| Formula | Symmetry | Theory | Small-sphere absorption in water over the 400–700 nm range [μm²/μm³] | Small-sphere absorption in water over the 700–1350 nm range [μm²/μm³] |
|---|---|---|---|---|
| tetragonal Y₂TiPd₃Ga₄ | P4̄m2 | r2SCAN | 24 | 4.5 |
| tetragonal LuRu₂Si₂ | I4/mmm | r2SCAN | 18 | 8.0 |
| tetragonal ScCuAu₄ | P4/mmm | r2SCAN | 19 | 5.9 |
| tetragonal La₂Rh₃PtGa₄ | P4̄m2 | r2SCAN | 18 | 5.9 |
| orthorhombic LaAuGa₂ | Cmcm | r2SCAN | 13 | 3.8 |
| monoclinic In₄GaBi₃ | C2/m | r²SCAN+rVV10 | 6.6 | 1.6 |
| orthorhombic Hf₂N | Pnnm | r2SCAN | 17 | 6.9 |
| rhombohedral Eu₂NH | R3̄m | r2SCAN | 8.2 | 13 |